Computed values

Q: What does GGA-PBEsol give for ζ-N3Ti4?
A: The lowest ω_opt(Γ) (< 0 if imaginary) is 91.44 cm-1.